Crystal	Space group	System	expt.	Functional	Result
InSbSe	P3m1	-	-	r²SCAN+rVV10	density 5.55 g/cm³; energy above competing phases 27 meV/atom; cohesive energy 3.12 eV/atom
Tb2Tc3Ga	P6_3/mmc	-	-	r2SCAN	density 10.31 g/cm³; energy above competing phases 5 meV/atom; states at Fermi level 0.64 per eV per atom
PbY2WO7	Cmcm	-	-	r2SCAN	density 7.37 g/cm³; energy above competing phases 79 meV/atom; cohesive energy 6.39 eV/atom
La6Mg23	Fm-3m	-	-	r2SCAN	density 2.99 g/cm³; energy above competing phases 22 meV/atom; cohesive energy 2.29 eV/atom; states at Fermi level 0.75 per eV per atom
PtAl7F24	P-1	-	-	r²SCAN0	density 4.04 g/cm³; energy above competing phases 29 meV/atom
Ta9S16	P63mc	-	-	r²SCAN+rVV10	density 7.64 g/cm³; energy above competing phases 59 meV/atom; cohesive energy 6.17 eV/atom; states at Fermi level 0.37 per eV per atom
La2NiO3F2	Cccm	-	-	r²SCAN+U	density 6.59 g/cm³; energy above competing phases 108 meV/atom
YScS3	Pnma	-	YScS3 (orthorhombic, Pna21): density = 3.63 g/cm³ (single crystal, X-ray density)	r²SCAN+rVV10	density 3.63 g/cm³; energy above competing phases 7 meV/atom; cohesive energy 5.88 eV/atom
Hf2Zr2HgC3Bi2	P-3m1	-	-	r2SCAN	density 10.29 g/cm³; energy above competing phases 2 meV/atom; cohesive energy 5.98 eV/atom; states at Fermi level 0.14 per eV per atom
2H-tantalum disulfide	P6_3/mmc	-	density = 6.86 g/cm³ (hexagonal)	r²SCAN+rVV10	density 6.96 g/cm³; energy above competing phases -12 meV/atom
SrCaBN2F	R3m	-	-	r2SCAN	density 3.15 g/cm³; energy above competing phases 116 meV/atom; cohesive energy 5.38 eV/atom
La7YZr6N14	R-3	-	-	r2SCAN	density 7.20 g/cm³; energy above competing phases 10 meV/atom; cohesive energy 6.49 eV/atom; states at Fermi level 0.26 per eV per atom
Ir31Cu	Pm-3m	spin-paired calculation	-	r2SCAN	density 22.13 g/cm³; cohesive energy 6.99 eV/atom; states at Fermi level 0.748 per eV per atom
ZnB12N2	R-3m	-	-	r2SCAN	density 3.28 g/cm³; cohesive energy 6.00 eV/atom
TiCuSi	I4/mmm	-	-	r2SCAN	density 5.63 g/cm³; energy above competing phases 8 meV/atom; cohesive energy 4.98 eV/atom; states at Fermi level 0.33 per eV per atom
ZnMo2O4	C2/m	-	-	r²SCAN+U	density 5.89 g/cm³; energy above competing phases 195 meV/atom
CsNiV3O9	P-6c2	-	-	PBEsol	density 3.63 g/cm³
Rb4Bi2Si2O7(CO3)2	R-3	-	-	r²SCAN+rVV10	density 4.79 g/cm³; cohesive energy 5.14 eV/atom
SrErPt4	F-43m	-	-	r2SCAN	density 15.04 g/cm³; states at Fermi level 0.699 per eV per atom
Tl2Ti2O7	Fd-3m	-	-	r²SCAN+U	density 7.85 g/cm³; energy above competing phases 78 meV/atom; states at Fermi level 0.03 per eV per atom
D03 Fe3Ge	-	-	-	r2SCAN	density 8.38 g/cm³; energy above competing phases 65 meV/atom; cohesive energy 4.48 eV/atom; states at Fermi level 0.71 per eV per atom
Si6C6H7	Cm	-	-	r2SCAN	density 2.00 g/cm³; energy above competing phases 47 meV/atom; cohesive energy 4.94 eV/atom
K7Nb8O24	R3m	-	-	r2SCAN	density 4.51 g/cm³; energy above competing phases 36 meV/atom; cohesive energy 5.94 eV/atom; states at Fermi level 0.35 per eV per atom
scandium vanadate	C2/c	-	ScVO4 (I41/amd): density = 3600 kg/m³	r²SCAN+rVV10	density 4.35 g/cm³; energy above competing phases 28 meV/atom; cohesive energy 6.56 eV/atom
K4Bi3SbO12	R3	-	-	r2SCAN	density 5.58 g/cm³; energy above competing phases 7 meV/atom; cohesive energy 3.75 eV/atom
HfInB	C2/m	spin-paired calculation	-	r2SCAN	density 10.39 g/cm³; cohesive energy 5.57 eV/atom; states at Fermi level 0.45 per eV per atom
RhTiCl6	C2	-	-	r²SCAN+U	density 3.14 g/cm³; energy above competing phases 8 meV/atom
ordered Sc0.75In0.25N	Pm-3m	-	-	r2SCAN	density 5.41 g/cm³; energy above competing phases 89 meV/atom; cohesive energy 5.77 eV/atom
Ca4Ir2Si	P4/mmm	-	-	r2SCAN	density 5.73 g/cm³; cohesive energy 4.18 eV/atom; states at Fermi level 0.29 per eV per atom
LaRh2Si	Cmcm	-	-	r2SCAN	density 8.21 g/cm³; energy above competing phases -31 meV/atom; cohesive energy 5.93 eV/atom; states at Fermi level 0.40 per eV per atom
Be2Si5O12	C2	-	-	r2SCAN	density 2.68 g/cm³; energy above competing phases 27 meV/atom; cohesive energy 6.41 eV/atom
cubic magnesium germanide	-	-	density = 3.08 g/cm³ (antifluorite)	r2SCAN	density 3.12 g/cm³; cohesive energy 2.79 eV/atom